Calculated properties

[DFT (LDA)] 5-layer stack of WS2 in AbA CaC AbA CaC AcA stacking, stacking listed bottom to top, anions in uppercase (remark: not checked against measurements): lattice const. (fixed to the 1L value) = 3.131 angstrom, electrostatic potential of the top vacuum region relative to the bottom one = 79.7 mV, perpendicular 2D polarization P⊥ (positive from bottom to top) = 0.706 pC/m